Computed values

We ran DFT (PBEsol) on gamma-AlTi (remark: not checked against measurements) and found that its a-axis Drude plasma energy squared is 26.0 eV² and its square of the intraband plasma energy along the c axis is 21.1 eV².

When tricarbonyl(2,3-dimethylbutadiene)ruthenium adsorbed on bare C54-TiSi2(001) (1.57 nm² cell) is calculated with transition-state theory on r2SCAN+rVV10 (remark: not checked against measurements; the slab has a lower form), the molecular desorption activation energy from the local Arrhenius slope at 250 °C is 3.19 eV, the lg(A/s⁻¹) for desorption of the undissociated molecule, T = 250 °C is 21.7, the base-10 logarithm of the rate constant for desorption of the intact molecule in s⁻¹ at 150 °C is -16.3, the base-10 logarithm of the rate constant for desorption of the intact molecule in s⁻¹ at 250 °C is -9.1, the base-10 logarithm of the rate constant for desorption of the intact molecule in s⁻¹ at 350 °C is -4.1 and the base-10 logarithm of the rate constant for desorption of the intact molecule in s⁻¹ at 450 °C is -0.6.

We ran RPBE//rev-vdW-DF2 on CH3CH2OH adsorbed on Rh(111) (remark: the same calculation in rev-vdW-DF2 missed its lab check) and found that its binding energy to the surface (negative if bound) is 0.05 eV and its formation energy relative to CH4(g), H2O(g) and H2(g) is 1.98 eV.

We ran HSE06 hybrid DFT on a Mo_i center in monoclinic HfO2 (space group P21/c) (charge +1, spin 1/2, about C1 symmetry, nucleus: Mo with 6 O at 2.10 to 2.23 Å and 3 Hf at 2.58 to 2.70 Å, part of the defect and with the most spin) and found that its integrated spin magnetization in the atom's Voronoi volume is 0.782 electrons, its l = 0 projected spin population in the atom's PAW sphere is 0.009 electrons, its d-projected spin magnetization within the atom's PAW sphere is 0.656 electrons and its f component of the site's PAW-sphere spin magnetisation is 0.001 electrons.

When electron-impact dissociative attachment of ZnCl2(AsH3) gas forming ZnCl(AsH3) and Cl⁻ is calculated with ωB97M-V//ωB97X-D3(BJ) (remark: not checked against measurements), the minimum energy thermochemically required for the reaction at 0 K is 0.93 eV.

We ran DFT (PBEsol) on Re2 cluster adsorbed on graphene (unreacted with the surface) (remark: the same calculation in r2SCAN+rVV10 missed its lab check) and found that its energy of the heaped or upright form less the flat-lying form is -0.57 eV.

When a V_As center in zinc-blende GaAs (charge 0, spin 1/2, about Cs symmetry, nucleus: Ga with 3 As at 2.50 to 2.63 Å and 1 Ga at 2.90 Å, 3.59 Å from the atom with the most spin, mean of 2 alike) is calculated with HSE06 hybrid DFT (remark: this charge is never the stable one; the isotropic part lacks core polarization), the smallest-magnitude principal value of the ⁶⁹Ga hyperfine tensor is 239 MHz, the ⁶⁹Ga principal hyperfine coupling constant (second largest in magnitude) is 246 MHz and the ⁶⁹Ga principal hyperfine coupling constant (largest in magnitude) is 269 MHz.

We ran PBEsol ΔSCF on r2SCAN+rVV10 geometries on a surface O atom (bonded to Si, and to Hf of the adsorbate; accepting an H bond from O; 0.4 Å below the adsorbate-free surface's top heavy atom) beside reacted Hf(NEtMe)4 (turned into C12H33HfN4 (with H from the slab, on O)) on non-crystalline SiO2 carrying 4.1 OH per nm² of surface (coverage 0.69 per nm²) (remark: its lab check passed, but had no case like this; one small patch, and a learned potential made the glass; the surface is metastable, as it has a lower form; other products may be lower) and found that its O 1s BE (vs. E_vac of the adsorbate-free surface, one-point calibration to experiment) is 536.39 eV and its XPS chemical shift of O 1s from the substrate component is -1.77 eV.

When interstitial hydrogen in amorphous indium gallium zinc oxide (In:Ga:Zn = 1:4:1) (174-atom sample no. 3) is calculated with HISS + transition-state theory with r2SCAN prefactors (remark: a learned potential made the glass; the activation energy is too high, to judge by measurements), the log10 of the defect diffusion coefficient in cm²/s for charge state +1 at 100 °C is -20.0, the log10 of the defect diffusion coefficient in cm²/s for charge state +1 at 200 °C is -16.1, the log10 of the defect diffusion coefficient in cm²/s for charge state +1 at 300 °C is -13.6 and the log10 of the defect diffusion coefficient in cm²/s for charge state +1 at 400 °C is -11.8.

When an ordered monolayer of the phosphonic acid C11H25O4P (R-PO(OH)2 → RPO3H* + ½ H2, R = 11-hydroxyundecyl) on bare Co(0001) (3.81 molecules per nm², 1 per cell) is calculated with optB88-vdW on rev-vdW-DF2 geometries (remark: this kind of calculation missed its lab check; such changes were mostly too negative; noisy by about 0.05 eV), the coating-induced work function change is -1.66 eV.

We ran ωB97M-V/SMD//B3LYP-D4 with no outer waters on aqueous [Pd(C3H4N2)(H2O)3]²⁺ (square planar, singlet, ligand bound by 1 ring N, protonated at ring N; ligand, in any protonation state: pyrazole) and found that its highest occupied orbital eigenvalue εH is -10.023 eV, its LUMO level (possibly a diffuse orbital) is -0.855 eV, its implicit solvation energy is -878.7 kJ mol⁻¹ and its dipole moment μ about the centre of mass is 8.73 D.

When gaseous AsH(SiH3)⁻ (singlet, anion of: hydrido(silyl)arsenic) is calculated with ωB97X-D3(BJ), the distance from central As to ligand H is 1.532 Å, the distance between As and Si is 2.282 Å and the θ(H–As–Si) is 92 °.

When a surface O atom (bonded to H and 2 Al, and to Si of the adsorbate; donating 2 H bonds to O; 0.1 Å above the adsorbate-free surface's top heavy atom) beside intact adsorbed SiF2 on hydroxylated (0001) surface of α-Al2O3 with a bridging OH density of 15.3 nm⁻² (coverage 0.73 per nm²) is calculated with r2SCAN on r2SCAN+rVV10 geometries, the Bader atomic charge q(O) in the electronic ground state is -1.56 e and the O Bader charge (core-hole state, incl. hole charge) is -0.97 e.

When substitutional F at the O site in low-density amorphous InGaZnO4 (ρ = 5.24 g/cm³) (charge -1, as a fluoride ion, with two electrons trapped near it, with F bonded to Zn at 1.99 Å, In at 2.33 Å) is calculated with r2SCAN meta-GGA (remark: a learned potential made the glass; the ion has left its site, so it's more like an interstitial near a neutral vacancy), the harmonic frequency of the defect's highest localized mode with the host clamped is 338 cm⁻¹ and the Bader effective charge of that F is -0.82 e.

We ran DFT (PBEsol) on a rutile-type TiO2–GeO2 superlattice with (110) interfaces (2 and 1 cation planes in turn, stress-free, space group Cmmm, the ideal rutile cell's axes a ≤ b, single domain at 0 K and fixed strain) (remark: the same calculation in r2SCAN+rVV10 missed its lab check; undoped rutile TiO2 comes out much too soft) and found that its static relative permittivity εr (lowest principal value) is 43.0, its middle eigenvalue of the static dielectric tensor is 91.7 and its largest principal component of the total (electronic + ionic) static dielectric tensor is 499.

When an isolated system of one neutral yttrium atom and one neutral rhodium atom (lowest electronic state found, spin-unrestricted) is calculated with scalar-relativistic MP2 (remark: unlike r2SCAN's), the Nα − Nβ at R = 0.5 Å is 0.00 and the Nα − Nβ at R = 0.7 Å is 0.00.

We ran DFT (PBEsol) on wurtzite GaN with B on 4.17% of the cation sites ((0001) film at +3% biaxial strain, one quasi-random Ga46B2N48 cell, single domain) (remark: not checked against measurements) and found that its stiffness matrix element C11 is 298 GPa, its stiffness matrix element C12 is 85 GPa, its stiffness matrix element C13 is 83 GPa, its stiffness matrix element C33 is 335 GPa and its stiffness matrix element C44 is 97 GPa.

When H interstitial in amorphous In-W-O (In:W = 5:1) (charge +1, as a hydroxyl whose O is bonded to In at 2.16 Å, In at 2.17 Å, W at 2.25 Å, with the next O 1.72 Å from H) is calculated with r2SCAN meta-GGA (remark: a learned potential made the glass; this method's wavenumbers just missed their lab check), the harmonic O–H bond-stretching wavenumber is 3216 cm⁻¹, the O–H bond length is 0.989 Å and the net charge on H by Bader partitioning is 0.63 e.

When an In atom (bonded to 5 O; to 6 O without the defect; 2.40 Å from the defect) at an O vacancy holding one H (charge +1; as H on metal; the missing O was bonded to 2 In and 1 Ga; nearest metals Ga at 1.8 Å, In at 2.2 Å, In at 2.4 Å, Ga at 3.4 Å and Zn at 3.5 Å) in amorphous In-Ga-Zn oxide (In:Ga:Zn = 3:1:2) is calculated with r2SCAN meta-GGA (remark: such values missed their lab check, which had only other elements; a learned potential made the glass), the ¹¹⁵In nuclear quadrupole coupling constant (C_Q) is -180 MHz and the asymmetry parameter of the nuclear quadrupole interaction is 0.23.

When wet-chemical Ge-Si bond oxidation in SiGe (GeH2(SiH3)-SiH3 cluster) by aqueous H2O2 containing HCl (3 further explicit waters, etchant at 1 mol/L, its parts already together, one-step oxidation) is calculated with LC-ωPBE-D3(BJ)/SMD//B3LYP-D4 (remark: this method missed its lab check; ωB97M-V's barriers for Ge and SiGe are far above those from measured etch rates), the Gibbs free energy barrier at 25 °C (largest rise from the reactants or any preceding minimum) is 163.4 kJ mol⁻¹ and the base-10 logarithm of the per-bond Eyring rate in s⁻¹ at 25 °C and a pre-associated etchant concentration of 1 mol L⁻¹ is -15.8.

When H2O2 + SiH2(OH)(PH2) → H2O + SiH2(OH)(OPH2) (in water) (undissociated molecules at 1 mol/L in pure water, no explicit solvent) is calculated with ωB97M-V/C-PCM//B3LYP-D4 (remark: checked against only a few measurements), the change in Gibbs energy on reaction at 25 °C is -402.4 kJ mol⁻¹.

When the aqueous cleavage of the Si-N bond of Si(OH)3-NH2 (a cluster model of silicon nitride) by H2SO4 (3 further explicit waters, etchant at 1 mol/L, its parts already together, associative path) is calculated with r2SCAN-D4/SMD//B3LYP-D4 (remark: this method missed its lab check; ωB97M-V's Si-N barriers are far below those from measured etch rates), the Gibbs free energy barrier at 25 °C (largest rise from the reactants or any preceding minimum) is 29.5 kJ mol⁻¹ and the base-10 logarithm of the per-bond Eyring rate in s⁻¹ at 25 °C and a pre-associated etchant concentration of 1 mol L⁻¹ is 7.6.

We ran rev-vdW-DF2 on the dissociation of adsorbed CH3NCH2 into adsorbed CH3NCH and H on the Al/Ir-terminated IrAl(110) surface (remark: this method missed its lab check; the saddle has no imaginary mode on a rigid slab) and found that its activation energy from the adsorbed reactant is 0.50 eV and its apparent activation barrier, referenced to the gas-phase reactant is -1.16 eV.

We ran RPBE-D3//r2SCAN+rVV10 on tricarbonyl(1,3-cyclohexadiene)ruthenium adsorbed on hydroxylated monoclinic ZrO2(-111), with 4.5 bridging OH per nm² (coverage 0.75 per nm², intact) (remark: not checked against measurements) and found that its ΔE_ads (negative means binding) is -0.64 eV.